Formula; Case; Functional; Remark; log10 of the backward rate constant in site⁻¹ s⁻¹ at 300 °C and unit coverages
reaction Ru(C6H6)(chd)* + O* → Ru(cyclo[CCHCHCHCHCH])(chd)* + OH* on Ru(10-11); chd: 1,3-cyclohexadiene; harmonic transition-state theory on RPBE//rev-vdW-DF2; an adsorbate's ring lies on the surface, and has nearly left its metal; -11.9
reaction NiCl2* + H* → NiCl* + HCl* on Ni/Si-terminated NiSi(111) precovered with 2.6 H per nm²; in-plane cell area 1.16 nm²; harmonic transition-state theory on rev-vdW-DF2; "this method missed its lab check on clean surfaces' barriers; the layer rearranges into a higher form than its reference, and a lower one may exist; the barrier may be too low, as DFT didn't follow the whole path"; 10.9
Al(CH3)3_ads + MoF6_ads → Al(CH3)3F_ads + MoF5_ads over Mo(111); -; harmonic transition-state theory on r2SCAN+rVV10//rev-vdW-DF2; "the same calculation in rev-vdW-DF2 missed its lab check on barriers; the path may rise further; only an estimate, as no saddle converged; further bonds break past the saddle"; 1.1
HCOOH(ads) → HCOO(ads) + H(ads) on Ir(111) at a CO precoverage of 3.9 nm⁻²; in-plane cell area 1.03 nm²; harmonic transition-state theory on RPBE//rev-vdW-DF2; -; 7.5
cleavage of CH3CHCH2NCH3* into CH3CHCHNCH3* and H* on the Al/Cu-terminated (101) surface of θ-phase CuAl2; -; harmonic transition-state theory on optB88-vdW//rev-vdW-DF2; the same calculation in rev-vdW-DF2 missed its lab check on barriers; 4.3
reaction MoI4* + SiI3* → MoI3* + SiI4* on Si-terminated hexagonal MoSi2(10-11); -; harmonic transition-state theory on RPBE//rev-vdW-DF2; the surface itself rearranges; 3.9
dissociation of adsorbed NH3 into NH2* and H* on the Ru/Si-terminated (110) surface of CsCl-type RuSi at a N precoverage of 6.2 nm⁻²; in-plane cell area 0.97 nm²; harmonic transition-state theory on rev-vdW-DF2; "this method missed its lab check on clean surfaces' barriers; the surface itself rearranges; an adsorbed state may be short-lived"; 6.6
elementary step NiCl2* → NiCl* + Cl* on δ-phase Ni2Si(100) in the b < a < c axis setting (Ni termination) with Si pre-adsorbed at 13.4 per nm²; in-plane cell area 1.05 nm²; harmonic transition-state theory on rev-vdW-DF2; "this method missed its lab check on clean surfaces' barriers; the surface itself rearranges; the saddle is mainly another motion than the bond's breaking"; 5.3
reaction Si3H8* → SiH3SiH2SiH2* + H* on Si-terminated NbSi2(10-12) precovered with 3.9 N(CH3)2 per nm²; in-plane cell area 1.53 nm²; harmonic transition-state theory on rev-vdW-DF2; "this method missed its lab check on clean surfaces' barriers; the layer rearranges into a higher form than its reference, and a lower one may exist; an adsorbate has partly split; an adsorbed state may be short-lived; the surface itself rearranges"; 7.0
decomposition of surface-bound Ni(C2H4)Cl to surface-bound NiCl and C2H4 on aluminum-terminated Ni2Al3(10-11); -; harmonic transition-state theory on r2SCAN+rVV10//rev-vdW-DF2; "the same calculation in rev-vdW-DF2 missed its lab check on barriers; the barrier may be too low, as DFT didn't follow the whole path"; 2.4
the reaction Pt(CH3)2(cod)* + O* → Pt(CH2)(CH3)(cod)* + OH* on Pt(111); cod: 1,5-cyclooctadiene; harmonic transition-state theory on optB88-vdW//rev-vdW-DF2; "the same calculation in rev-vdW-DF2 missed its lab check on barriers; an adsorbate's ring lies on the surface, and has nearly left its metal; a lower path, on which other bonds change too, may exist; a much lower path may exist"; -0.1
reaction Rh(cod)(Cp)* + O* → Rh(cod)* + cyclo[CH(O)CHCHCHCH]* on Rh(211); cod: 1,5-cyclooctadiene; harmonic transition-state theory on r2SCAN+rVV10//rev-vdW-DF2; "the same calculation in rev-vdW-DF2 missed its lab check on barriers; only an estimate, as no saddle converged; the slab's lower magnetic state isn't used"; -4.2